1. Hf3TiO8 (I-42m): r²SCAN average volume per atom 10.9 A^3/atom
2. Li₁₀Ni₂Mn₃O₁₅ (C2/m): r2SCAN+U average volume per atom 8.1 A^3/atom